First-principles data

Q: What does r2SCAN give for zirconium titanium carbide (ZrTi2C3) in P-3m1, trigonal?
A: The density is 5.55 g/cm³, the energy above competing phases is 61 meV/atom, the cohesive energy is 7.24 eV/atom and the states at Fermi level is 0.13 per eV per atom.

Task: estimate the r2SCAN+D4 result for lutetium(III) sulfide in R-3m, rhombohedral.
Answer: density 6.19 g/cm³ and energy above competing phases 92 meV/atom
Experiment gives Lu2S3 (rhombohedral, R-3c) a density of 6.26 g/cm³ (298 K).

Q: What does r2SCAN+rVV10 give for cadmium tin arsenide in P2/m, monoclinic?
A: The density is 5.73 g/cm³ and the cohesive energy is 2.84 eV/atom.
In experiments on CdSnAs2 (chalcopyrite, I-42d), the density is 5.72 g/cm³.

Task: estimate the HSE06+D3 result for Ba3Sn(PF6)8 in Amm2, orthorhombic.
Answer: density 3.11 g/cm³ and energy above competing phases 23 meV/atom

Task: estimate the r2SCAN result for Zr4BC in Imma, orthorhombic.
Answer: density 5.90 g/cm³, energy above competing phases 82 meV/atom, cohesive energy 6.65 eV/atom and states at Fermi level 0.63 per eV per atom

Task: estimate the r2SCAN result for Zr4C3As in P63/mmc, hexagonal.
Answer: density 6.70 g/cm³, cohesive energy 7.14 eV/atom and states at Fermi level 0.23 per eV per atom

Task: estimate the r2SCAN result for rock-salt NaF in Fm-3m.
Answer: density 2.88 g/cm³, energy above competing phases -623 meV/atom and cohesive energy 3.93 eV/atom
Experiment gives it a density of 2.79 g/cm³ (cubic, single crystal, 298 K) and a cohesive energy of 3.95 eV per atom (six-coordinate structure).

Task: estimate the r2SCAN+rVV10 result for calcium bismuth tungsten oxide (Ca4Bi4WO13) in P4/m, tetragonal.
Answer: density 5.67 g/cm³, energy above competing phases 143 meV/atom and cohesive energy 5.12 eV/atom

Task: estimate the r2SCAN+rVV10 result for lead terbium titanium iodide (Pb8Tb18TiI18) in Cm, monoclinic.
Answer: density 7.18 g/cm³, energy above competing phases 52 meV/atom and states at Fermi level 0.21 per eV per atom

Q: What does r2SCAN give for copper niobium oxide (Cu3Nb4O12) in Im-3, cubic?
A: The density is 5.82 g/cm³, the energy above competing phases is 25 meV/atom, the cohesive energy is 6.03 eV/atom and the states at Fermi level is 0.30 per eV per atom.

Q: What does r2SCAN give for Li17Zn15N16 in I-43m?
A: The density is 4.80 g/cm³, the energy above competing phases is 8 meV/atom, the cohesive energy is 3.00 eV/atom and the states at Fermi level is 0.14 per eV per atom.

Task: estimate the rev-vdW-DF2 result for KXe34F in P-6m2, hexagonal.
Answer: density 3.71 g/cm³ and energy above competing phases 119 meV/atom